Computed values

At the DFT-r2SCAN level, Ag2AuSn (Cmcm) shows a mean bond length at the Ag site for 8-fold coordination of 2.943 Å.
At the DFT-r2SCAN level, AuAgLa3 (Cmcm) shows a mean bond length at the Ag site for 8-fold coordination of 3.275 Å.